PtZrGe (F-43m)
functional: DFT (PBEsol)
mass density: 10.36 g/cm3
⟨dNN⟩: 2.654 Å
length of lattice vector a: 6.128 Å
mean bond length between the Zr site and its 4 nearest neighbours: 2.654 Å

GeSc2Te4 (R-3m)
functional: DFT (PBE)
mass density: 4.930 g/cm3
⟨dNN⟩: 2.823 Å
length of lattice vector a: 3.945 Å
length of lattice vector c: 50.46 Å
mean bond length between the Sc site and its 6 nearest neighbours: 3.329 Å

Al12Ta (Im-3)
functional: DFT (PBE)
mass density: 3.726 g/cm3
⟨dNN⟩: 2.777 Å
length of lattice vector a: 7.662 Å
mean bond length between the Ta site and its 12 nearest neighbours: 2.777 Å

In5GaP6 (P-4m2)
functional: r2SCAN meta-GGA
mass density: 4.637 g/cm3
⟨dNN⟩: 2.514 Å
length of lattice vector a: 4.117 Å
length of lattice vector c: 17.53 Å
mean bond length between the P site and its 4 nearest neighbours: 2.525 Å

Na2H2OTe (Pm)
functional: DFT-LDA
mass density: 3.055 g/cm3
⟨dNN⟩: 1.635 Å
length of lattice vector a: 4.020 Å
unit cell dimension b: 4.275 Å
length of lattice vector c: 6.193 Å
β angle of the conventional unit cell: 101.9 degrees

Sn5S2Se2Te (R-3m)
functional: DFT (PBEsol)
mass density: 6.002 g/cm3
⟨dNN⟩: 2.943 Å
length of lattice vector a: 4.201 Å
length of lattice vector c: 51.21 Å
mean bond length between the Sn site and its 6 nearest neighbours: 2.968 Å

NbSeTe (P-6m2), ordering with P-6m2 symmetry, 35% of pairs unlike
functional: PBE+D3(BJ)
mass density: 7.124 g/cm3
⟨dNN⟩: 2.677 Å
length of lattice vector a: 3.503 Å
length of lattice vector c: 26.28 Å

Ni2CoW (Pmmm)
functional: DFT (PBEsol)
remark: not the ground state
mass density: 12.90 g/cm3
⟨dNN⟩: 2.432 Å
length of lattice vector a: 2.577 Å
unit cell dimension b: 3.627 Å
length of lattice vector c: 4.958 Å
mean bond length between the W site and its 12 nearest neighbours: 2.556 Å

TiAl2SrO6 (R32)
functional: DFT (PBEsol)
mass density: 4.691 g/cm3
⟨dNN⟩: 1.910 Å
length of lattice vector a: 5.202 Å
length of lattice vector c: 12.93 Å
mean bond length between the Ti site and its 3 nearest neighbours: 1.905 Å

ordered CoGe0.125Si0.875 (Cm)
functional: DFT (PBEsol)
mass density: 6.704 g/cm3
⟨dNN⟩: 2.264 Å
length of lattice vector a: 11.92 Å
unit cell dimension b: 5.818 Å
length of lattice vector c: 5.291 Å
β angle of the conventional unit cell: 90.03 degrees

ZrCaSb2Si2 (Imm2)
functional: DFT (PBE)
mass density: 4.919 g/cm3
⟨dNN⟩: 2.759 Å
length of lattice vector a: 3.725 Å
unit cell dimension b: 3.753 Å
length of lattice vector c: 20.82 Å
Sb-site bond distance averaged over the first neighbor shell: 2.706 Å

ordered HgS0.6Se0.4 (R3m)
functional: DFT (PBE)
mass density: 7.319 g/cm3
⟨dNN⟩: 2.618 Å
length of lattice vector a: 4.318 Å
length of lattice vector c: 52.98 Å
mean bond length between the Hg site and its 4 nearest neighbours: 2.647 Å

AuIrMn3Mo3 (Pm)
functional: DFT-LDA
mass density: 13.12 g/cm3
⟨dNN⟩: 2.512 Å
length of lattice vector a: 5.360 Å
unit cell dimension b: 4.216 Å
length of lattice vector c: 5.391 Å
β angle of the conventional unit cell: 119.0 degrees

ReNbSe4 (P-6m2)
functional: PBE+D3(BJ)
mass density: 8.157 g/cm3
⟨dNN⟩: 2.553 Å
length of lattice vector a: 3.382 Å
length of lattice vector c: 12.23 Å
mean bond length between the Nb site and its 6 nearest neighbours: 2.584 Å

SnV4Ge5 (Imm2)
functional: DFT (PBEsol)
mass density: 6.658 g/cm3
⟨dNN⟩: 2.501 Å
length of lattice vector a: 4.655 Å
unit cell dimension b: 15.56 Å
length of lattice vector c: 4.723 Å
mean bond length between the V site and its 4 nearest neighbours: 2.478 Å

anatase-type ZrO2
functional: DFT (PBEsol)
mass density: 4.840 g/cm3
⟨dNN⟩: 2.061 Å
length of lattice vector a: 3.990 Å
length of lattice vector c: 10.62 Å
min. NN distance for Zr: 2.061 Å
experiment: ZrO2 (baddeleyite, P21/c): density = 5.7 g/cm³ (specific gravity)